Calculations on a freestanding (-101)-oriented monoclinic HfO2 (P21/c) thin film with a thickness of 8 cation layers (substitutional NH on O sites, 1 per side per 35 Å² cell) with r2SCAN+rVV10 (remark: not checked against measurements) yield a spacing between cation layers 1 and 2 (counted from the surface, mean of both faces) of 1.801 Å, a spacing between cation layers 2 and 3 (counted from the surface, mean of both faces) of 1.969 Å, a spacing between cation layers 3 and 4 (counted from the surface, mean of both faces) of 1.982 Å and a spacing between cation layers 4 and 5 (counted from the surface, mean of both faces) of 1.950 Å.
With r2SCAN+rVV10, we obtain for a free-standing (110) slab of polar orthorhombic (Pca21) Hf0.5Zr0.5O2 with 8 cation layers (spontaneous polarization along c, Hf and Zr on alternating atomic planes, substitutional NH on O sites at 1 per 37 Å² of each surface) (remark: not checked against measurements) a spacing between cation layers 1 and 2 (counted from the surface, mean of both faces) of 1.330 Å, a spacing between cation layers 2 and 3 (counted from the surface, mean of both faces) of 2.203 Å, a spacing between cation layers 3 and 4 (counted from the surface, mean of both faces) of 1.497 Å and a spacing between cation layers 4 and 5 (counted from the surface, mean of both faces) of 2.119 Å.
With r2SCAN+rVV10, we obtain for a free-standing (110) slab of polar orthorhombic (Pca21) ZrO2 with 8 cation layers (37 Å² surface cell with 1 × (3 O removed, 2 N substituted in) on each side, polar along [001]) (remark: not checked against measurements) a spacing between cation layers 1 and 2 (counted from the surface, mean of both faces) of 1.355 Å, a spacing between cation layers 2 and 3 (counted from the surface, mean of both faces) of 2.104 Å, a spacing between cation layers 3 and 4 (counted from the surface, mean of both faces) of 1.613 Å and a spacing between cation layers 4 and 5 (counted from the surface, mean of both faces) of 2.051 Å.
Calculations on a substrate-free alpha-Ga2O3 film (R-3c corundum) with (01-12) orientation and 6 layers of cations (5.0 x 5.0 x 13.4 Å reference cell for hkl, uncovered surfaces) with r2SCAN+rVV10 (remark: not checked against measurements) yield a spacing between cation layers 1 and 2 (counted from the surface, mean of both faces) of 1.379 Å, a spacing between cation layers 2 and 3 (counted from the surface, mean of both faces) of 2.169 Å and a spacing between cation layers 3 and 4 (counted from the surface, mean of both faces) of 1.496 Å.
With r2SCAN+rVV10, we obtain for an unsupported (100) slab of rutile TiO2 (space group P42/mnm) containing 6 cation layers (both in-plane lattice parameters strained by +2%, bare faces) (remark: not checked against measurements) a spacing between cation layers 1 and 2 (counted from the surface, mean of both faces) of 2.210 Å, a spacing between cation layers 2 and 3 (counted from the surface, mean of both faces) of 2.280 Å and a spacing between cation layers 3 and 4 (counted from the surface, mean of both faces) of 2.224 Å.